| formula | space group | system | functional | remark | E_form [eV/atom] | experiment |
|---|---|---|---|---|---|---|
| ordered PtGe0.5Si0.5 | Pmn2_1, no. 31 | - | AM05 | doubtful: it includes the strain energy of another functional's geometry | -0.60 | - |
| CdBrCl | Cm | - | LDA | - | -1.40 | - |
| CdHgPI | Pmm2 | - | PBEsol | - | -0.23 | - |
| ordered Ge0.25Sn0.25Si0.5O2 | Pmmm, no. 47 | - | PW91 | doubtful: it includes the strain energy of another functional's geometry | -1.98 | - |
| ordered Sn0.25Si0.25Ge0.5 | R3m, no. 160 | - | MACE-MPA-0 (machine-learned potential) | - | 0.08 | - |
| potassium hexachlorotungstate(IV) | Fm-3m, no. 225 | - | PET-OMat-S (machine-learned potential) | - | -1.54 | formation enthalpy = -1380 kJ/mol, or -1.589 eV/atom (single crystal, 298 K) |
| Ag3 Au1 Na4 Se2 Te2 | Fmm2, no. 42 | - | PET-MAD-S 1.6 (machine-learned potential) | - | -0.66 | - |
| Cs2Au2Br3Cl3 | Fmm2 | - | PET-OMAD-S (machine-learned potential) | - | -1.04 | - |
| GeBiSbTe4 | R3m | sheet, 1 layer | LAK | doubtful: it includes the strain energy of another functional's geometry | -0.01 | - |
| Na8Tl2Cl7FBr2 | Pm | - | BLYP | doubtful: it includes the strain energy of another functional's geometry | -1.87 | - |
| lanthanum palladium antimonide (LaPd2Sb2) | P4/nmm, no. 129 | - | PBE | doubtful: it includes the strain energy of another functional's geometry | -0.77 | - |
| ordered Cd0.25Mg0.25Zn0.5O | Amm2, no. 38 | - | PBEsol | - | -1.63 | - |
| Cd2 Mg1 O1 S3 Zn1 | Pm, no. 6 | - | MACE-MPA-0 (machine-learned potential) | - | -1.00 | - |
| titanium vanadium oxide (TiVO4) | Pc, no. 7 | - | r²SCAN | doubtful: it includes the strain energy of another functional's geometry | -2.95 | - |
| indium sulfide | R-3c, no. 167 | - | rSCAN | doubtful: it includes the strain energy of another functional's geometry | -0.74 | In2S3 (I41/amd): formation enthalpy = -355.6 kJ/mol (298 K) |
| intermetallic AuNiPdSn | P3m1, no. 156 | - | WC | doubtful: it includes the strain energy of another functional's geometry | -0.07 | - |